DFT results

| formula | space group | system | functional | remark | principal ⁶⁷Zn hyperfine value (smallest in size) [MHz] | principal ⁶⁷Zn hyperfine value (middle in size) [MHz] | principal ⁶⁷Zn hyperfine value (largest in size) [MHz] |
|---|---|---|---|---|---|---|---|
| B4 zinc oxide | - | Ag dopant on a Zn site complexed with a Si dopant on a Zn site, charge +2, spin 1/2, about C1 symmetry, nucleus: Zn with 4 O at 1.96 to 1.98 Å, 3.1 Å from the atom with the most spin | HSE06 | the isotropic part lacks core polarization | -5.33 | -6.09 | -9.36 |
| wurtzite GaN | P63mc | Zn on Ga's site next to a vacancy of N, charge +1, spin 1/2, about Cs symmetry, nucleus: Zn with 3 N at 1.95 to 1.96 Å, part of the defect, 3.5 Å from the atom with the most spin | HSE06 | this charge is never the stable one; the isotropic part lacks core polarization | 2.89 | -6.89 | -7.18 |